DFT results

Calculations on Ba2CaInTe5 (Cmc21, orthorhombic) with r2SCAN+rVV10 yield an average Bader volume per Ba atom of 28.5 Å³, an average Bader volume per Ca atom of 14.8 Å³, an average Bader volume per In atom of 23.3 Å³ and an average Bader volume per Te atom of 46.3 Å³.
Calculations on Rb3LaEr2Te6 (C2/m, monoclinic) with r2SCAN+rVV10 yield an average Bader volume per Rb atom of 29.8 Å³, an average Bader volume per La atom of 23.6 Å³, an average Bader volume per Er atom of 17.3 Å³ and an average Bader volume per Te atom of 50.4 Å³.
With DFT (r2SCAN), we obtain for CaPd6Sn4 (P-6m2, hexagonal) an average Bader volume per Ca atom of 14.5 Å³, an average Bader volume per Pd atom of 19.8 Å³ and an average Bader volume per Sn atom of 19.6 Å³.
Calculations on YSbO4 (P-1, triclinic) with DFT (r2SCAN) yield an average Bader volume per Y atom of 12.4 Å³, an average Bader volume per Sb atom of 9.0 Å³ and an average Bader volume per O atom of 13.4 Å³.
Calculations on Hf2TaGa2 (P4/mbm, tetragonal) with DFT (r2SCAN) yield an average Bader volume per Hf atom of 15.2 Å³, an average Bader volume per Ta atom of 21.4 Å³ and an average Bader volume per Ga atom of 19.6 Å³.
With r2SCAN+rVV10, we obtain for C13H8N2O5 (P-1) an average Bader volume per C atom of 10.2 Å³, an average Bader volume per H atom of 5.7 Å³, an average Bader volume per O atom of 16.4 Å³ and an average Bader volume per N atom of 6.9 Å³.
Calculations on MgSn2Te3 (Fddd, orthorhombic) with r2SCAN+rVV10 yield an average Bader volume per Mg atom of 7.2 Å³, an average Bader volume per Sn atom of 25.4 Å³ and an average Bader volume per Te atom of 40.8 Å³.
Calculations on HfRuIr6 (P4/mmm) with DFT (r2SCAN) yield an average Bader volume per Hf atom of 10.8 Å³, an average Bader volume per Ru atom of 12.6 Å³ and an average Bader volume per Ir atom of 15.7 Å³.
With r2SCAN+rVV10, we obtain for Na2SrCaCl6 (R3, rhombohedral) an average Bader volume per Na atom of 9.2 Å³, an average Bader volume per Sr atom of 19.0 Å³, an average Bader volume per Ca atom of 13.4 Å³ and an average Bader volume per Cl atom of 35.8 Å³.
With DFT (r2SCAN), we obtain for Ta3NbGa2C2 (P3m1, trigonal) an average Bader volume per Ta atom of 13.7 Å³, an average Bader volume per Nb atom of 13.6 Å³, an average Bader volume per Ga atom of 18.6 Å³ and an average Bader volume per C atom of 11.0 Å³.
With DFT (r2SCAN), we obtain for La2ScNiIr2Sn3 (Amm2, orthorhombic) an average Bader volume per La atom of 20.9 Å³, an average Bader volume per Sc atom of 11.4 Å³, an average Bader volume per Ni atom of 16.6 Å³, an average Bader volume per Ir atom of 27.4 Å³ and an average Bader volume per Sn atom of 23.0 Å³.
With r2SCAN+rVV10, we obtain for Na2LiFeN2 (Ibam) an average Bader volume per Na atom of 20.5 Å³, an average Bader volume per Li atom of 2.8 Å³, an average Bader volume per Fe atom of 9.4 Å³ and an average Bader volume per N atom of 20.7 Å³.